DFT results

Au2InSn4 (R-3m) by HSE06 => bulk modulus 62 GPa
MnCu₂SiS₃Se (No. 8) by r2SCAN => bulk modulus 79 GPa
CuSrBr₄ (No. 140) by SevenNet-0 (machine-learned potential) => bulk modulus 26 GPa
NiPt₂CoMn₂ (No. 99) by r2SCAN (remark: not the ground state) => bulk modulus 182 GPa
UCaSi₄ (No. 15) by SevenNet-0 (machine-learned potential) => bulk modulus 80 GPa
Mg3Zn3S4Te2 (P3m1) by PET-OMat-S (machine-learned potential) => bulk modulus 48 GPa
LiAu2Al (Fm-3m), on the lattice of ZrAu2Al by PET-OMAD-S (machine-learned potential) => bulk modulus 44 GPa
ZnCd₂Mg₂S₅ (No. 160) by MACE-MPA-0 (machine-learned potential) => bulk modulus 72 GPa
Rn (P63/mmc) by BEEF-vdW => bulk modulus 3 GPa
AuAgCo₄Y₆ (No. 139) by r2SCAN (remark: doubtful) => bulk modulus 77 GPa
In₂ZnGeN₄ (No. 121) by LDA => bulk modulus 159 GPa
Sc5OsPd4 (P4/mmm) by HSE06 => bulk modulus 126 GPa
BiCsTe₂ (No. 160) by PBEsol => bulk modulus 27 GPa
Cu₃Ta (No. 225) by PBEsol => bulk modulus 195 GPa
ZnPt₂Cr (No. 123) by SevenNet-l3i5 (machine-learned potential) (remark: doubtful: it relaxed to a cell whose proportions differ from the given one's by over 8%) => bulk modulus 131 GPa
CdAg₂SiS₄ (No. 121) by r2SCAN => bulk modulus 64 GPa